Simulation summary

Compound  System  Theory  Remark  Isotropic component of the boron-11 hyperfine interaction [MHz]  Dipolar hyperfine coupling T of ¹¹B (A∥ = a_iso + 2T) [MHz]
c-BN  manganese incorporated on the boron sublattice (Mn_B), charge -1, spin 5/2, about Td symmetry, nucleus: B with 4 N at 1.56 to 1.57 Å, 3.61 Å from the atom with the most spin, mean of 6 alike  r2SCAN on HSE06 geometries  in a test radical the isotropic part was over 25% off the all-electron value  -0.06  0.53